DFT (r2SCAN) predicts that an extra N atom in amorphous TaC (mean over cells, at the most stable site) (remark: a most stable site has a host atom moved to another place, and a lower one may have been missed; a learned potential made the glass) has a shortest N–host distance of 2.03 angstrom and a coordination number of N of 4.3.